Simulation summary

We ran PBEsol ΔSCF on r2SCAN+rVV10 geometries on a Cl atom (bonded to Si of the surface) of reacted GeCl4 (split into Cl3Ge (on Si) and Cl (on Si)) on Si(100)-(2×1) with the dangling bond of every dimer atom saturated by one H (adsorption density 0.85 nm⁻²) (remark: not checked against measurements; other products may be lower) and found that its Cl 2p3/2 core-level shift with respect to Ge-bound Cl in gaseous GeCl4 is -2.69 eV.

We ran scalar-relativistic ωB97M-V on the Mn–Mn pair (neutral atoms, isolated) (lowest-lying state found, central collision (b = 0), energy in the centre-of-mass frame) (remark: not checked against measurements) and found that its closest-approach distance at 3000 eV is 0.3501 Å.

We ran rev-vdW-DF2 on a 3-layer stack of H-MoTe2 in AbA BcB CaC stacking (bottom-up stacking notation, uppercase anions, clamped-ion calculation with symmetric dual-gate doping and 300 K carriers) (remark: not checked against measurements; rough if the carriers fill a light pocket) and found that its Fermi energy minus valence-band-edge energy at a sheet hole density of 3×10¹³ cm⁻² is -1 meV, its Fermi energy minus valence-band-edge energy at a sheet hole density of 1×10¹³ cm⁻² is 29 meV, its Fermi energy minus valence-band-edge energy at a sheet hole density of 0.3×10¹³ cm⁻² is 63 meV, its Fermi level position with respect to the CBM for 0.3×10¹³ electrons/cm² is -76 meV, its Fermi level position with respect to the CBM for 1×10¹³ electrons/cm² is -43 meV and its Fermi level position with respect to the CBM for 3×10¹³ electrons/cm² is -9 meV.

When the unimolecular decomposition of IrO2Br(g) to IrOBr(g) and O(g) is calculated with PBE0-D3(BJ)//ωB97X-D3(BJ) (remark: not checked against measurements), the bond strength (BDE, 0 K) is 4.90 eV.

We ran LAK on r2SCAN geometries on an O atom (bonded to 1 In and 2 Ga at 1.84 to 2.19 Å) in amorphous 2:2:1 indium-gallium-zinc oxide (quenched, defect-free, sample ID 5) (remark: such values missed their lab check; a learned potential made the glass) and found that its ¹⁷O C_Q is 4.98 MHz.

We ran ωB97X-D3(BJ) on gaseous HfCl4(OMe2) (name: tetrachloro(dimethyl ether)hafnium) and found that its Hirshfeld atomic charge of Hf is 0.59 e, its Hirshfeld q_min(Cl) is -0.21 e, its maximum Cl partial atomic charge (Hirshfeld) is -0.19 e and its Hirshfeld charge on the dimethyl ether ligand is 0.21 e.

When Si_Ni–V_Ni defect complex in Ni2Si (Pnma) is calculated with DFT-r2SCAN (remark: not checked against measurements), the complex binding energy for Ni vacancy and Si on Ni's site (positive = bound) is 0.27 eV.

We ran LAK on r2SCAN geometries on a Zn atom (bonded to 4 O; 3.22 Å from the defect) at interstitial H (charge +1; as a hydroxyl; nearest metals Ga at 2.4 Å, Zn at 2.5 Å, Zn at 2.6 Å, Zn at 2.8 Å and Ga at 2.9 Å) in amorphous In-Ga-Zn oxide (In:Ga:Zn = 1:1:2) (remark: such values missed their lab check; a learned potential made the glass; the sign means little, as η is near 1) and found that its nuclear quadrupole coupling constant C_Q of ⁶⁷Zn is -15.7 MHz.

When LaPdSn2 (Cmcm) (crystal structure from r2SCAN, cell edges a, c, b in order of increasing length) is calculated with r2SCAN + SOC + Boltzmann transport with a constant mean free path (remark: the same calculation in r2SCAN missed its lab check; a component's sign depends on the scattering that is assumed; so anisotropic that a polycrystal's value can lie far from the mean), the ordinary RH (B ∥ a, B → 0, 295 K) is 7.69 ×10⁻¹⁰ m³/C, the 295 K ordinary Hall coeff. (low field, B along b, − for electrons, + for holes) is 1.58 ×10⁻¹⁰ m³/C, the RH (ordinary, B → 0, B ∥ c, T = 295 K, negative if electron-like) is -0.172 ×10⁻¹⁰ m³/C and the ordinary Hall coefficient R0 in the weak-field limit at 295 K, averaged over directions (negative for electron-like carriers) is 3.03 ×10⁻¹⁰ m³/C.

When Rh(CH2CHCH2)3 + SiCl4 → Rh(CH2CHCH2)2Cl + SiCl3CH2CHCH2 (gas-phase ligand exchange) is calculated with transition-state theory with Eckart tunneling on ωB97M-V//ωB97X-D3(BJ) (remark: not checked against measurements; part of the path wasn't followed, so the barrier may be higher), the log10(k∞/cm³ molecule⁻¹ s⁻¹) at 100 °C is -30.8, the log10(k∞/cm³ molecule⁻¹ s⁻¹) at 200 °C is -27.6, the log10(k∞/cm³ molecule⁻¹ s⁻¹) at 300 °C is -25.5 and the log10(k∞/cm³ molecule⁻¹ s⁻¹) at 400 °C is -24.0.

We ran DFT-r2SCAN on bulk SiGe (F-43m) in which N substitutes for 6.25% of the Ge (N_N = 1.5×10²¹ cm⁻³) (ordered alloy, periodic array of neutral dopants, at the undoped r2SCAN lattice, a competing form, site symmetry -43m) (remark: not checked against measurements) and found that its relative energy ΔE with respect to the lowest-energy configuration of site symmetry 3m is 0.30 eV, its average bond length around N is 2.047 Å and its displacement of the N atom from its ideal lattice site is 0.00 Å.

We ran B3LYP-D4/C-PCM with no outer waters on [Cu(C3H4N2)2]⁺ dissolved in water (linear, singlet, ligand bound by 2 ring N, protonated at ring N ×2; ligand, in any protonation state: imidazole) and found that its length of the N–H bond to the most positive H atom is 1.019 Å, its zero-point energy correction is 385.9 kJ/mol and its coordination number of the Cu center is 2.

When wurtzite AlN with 4.17% Be on the cation sublattice and 4.17% O on the anion sublattice (stress-free, Al46Be2N46O2 SQS supercell, one configuration) is calculated with DFT-r2SCAN, the c-axis longitudinal speed of sound under open-circuit conditions is 11.19 km s⁻¹.

We ran RPBE//rev-vdW-DF2 on the cyclo[CH2CH2CH2CH2CH2CH2](a) → cyclo[CH2CH2CH2CH2CH2CH](a) + H(a) step on an Al3Ti(110) slab with Al termination (remark: the reactant is unbound in this method, so this means little) and found that its activation energy from the adsorbed reactant is 1.93 eV.

When the reaction Si-CH3 + H2 → Si-H + CH4 of one molecule with one Si-CH3 bond in OSG network (SiCOH) of composition Si22C22O33H66 with as many CH3 groups as silicon atoms (saddle-point configuration for scission of one 1.84 Å bond selected as typical, 3 O and 1 C on the attacked Si, 3 H and 1 Si on the outgoing C, whose other bonds start at 111°, 111° and 111° to it) is calculated with r2SCAN+rVV10 (remark: the glass is a bond-switching model; other bonds change too), the imaginary frequency (rest of the glass fixed) is 1274 1/cm, the Si(attacked)–C(leaving) distance is 2.18 Å, the Si–H distance (attacked atom to the molecule's attacking atom) is 1.68 Å, the d(H_attacking–H_transferred) is 1.12 Å and the d(C_leaving–H_transferred) is 1.36 Å.

When N occupying the oxygen site in amorphous 1:4:1 In-Ga-Zn oxide (on a threefold O site with Ga neighbors at 1.81, 1.93 and 1.94 Å in the pristine host, Fermi energy at the conduction band edge, with respect to ½N2 and ½O2) is calculated with HISS (remark: a learned potential made the glass; not checked against measurements, and a related check on crystals missed; a single hole may be bound too weakly; one site in one model), the E^f (q = 0) is 4.78 eV.